Task: estimate the DFT (r2SCAN) result for NaCaAu₂As₂ in P3̄m1, #164.
Answer: density 7.35 g/cc, E_compound − E_competing phases 22 meV atom⁻¹, cohesion energy 3.32 eV/atom and DOS at EF 0.33 per eV per atom

Task: estimate the DFT (r2SCAN) result for FePd₃ in P3̄m1, #164.
Answer: cell volume per atom 14.4 Å^3/atom

Task: estimate the DFT (r2SCAN) result for Na2Ba2(O2)3 in C2/m.
Answer: total magnetic moment per atom 0.00 Bohr magnetons per atom

Task: estimate the hybrid DFT (HSE06) result for Ba₂Y(CO₃)₂F₃ in Pbcn, #60.
Answer: calculated bandgap 7.36 eV

Task: estimate the r2SCAN+rVV10 result for ThCd₃P₂Se₂ in R3m, #160.
Answer: shear modulus μ 16 GPa and Young modulus 45 GPa

Q: What does DFT (r2SCAN) give for PdPtSe₂ in P4₂/m, #84?
A: The cell volume per atom is 19.9 Å^3/atom.

Task: estimate the r2SCAN+rVV10 result for CdPd₂Te₆ in Pbca, #61.
Answer: heat of formation -0.27 eV/atom

Q: What does r2SCAN+U give for Zn₁₅Ni₁₃Co₂O₃₀(OH)₂ in Cm, #8?
A: The total magnetic moment per atom is 0.00 Bohr magnetons per atom.